Compound; Symmetry; Functional; Result
ScInO3; R-3; TASK; computed excess of the least direct gap over the band gap in TASK 0.19 eV
YbNi4Cd; F-43m; DFT-r2SCAN; "density 10.30 g/cm³; cohesive energy 3.84 eV/atom; states at Fermi level 1.37 per eV per atom"
monoclinic MoCa3O6; P2_1/c; r²SCANh; "electronic permittivity 4.16; lowest optical vibration at Γ 86 cm⁻¹; highest vibration at Γ, with the longitudinal shift 799 cm⁻¹"
NiAs-type TiSb; P63/mmc; DFT-r2SCAN; "mean ε2 of the transitions between bands from 800 to 2500 nm 22.9; mean absorption of a small sphere in water from 700 to 1350 nm 5.61 μm² per μm³; mean absorption of a small sphere in water from 400 to 700 nm 12.8 μm² per μm³"